First-principles data

We ran r2SCAN on HSE06 geometries on N on O's site next to a vacancy of In in bixbyite In2O3 (space group Ia-3) (charge +1, spin 1/2, on the In site with 6 O at a mean 2.19 Å, about C1 symmetry, nucleus: In with 5 O at 2.09 to 2.24 Å, 3.45 Å from the atom with the most spin) (remark: this charge is never the stable one) and found that its CQ(¹¹⁵In) is -143 MHz and its Voronoi spin population of the atom is 0.001 electrons.